Calculated properties

Formula	Space group	Method	net spin moment [Bohr magnetons per atom]
Fe8Ge2Si9	P4/mmm	r²SCAN	0.00
Ca3Zn2O5	Cmc21	r²SCAN	0.00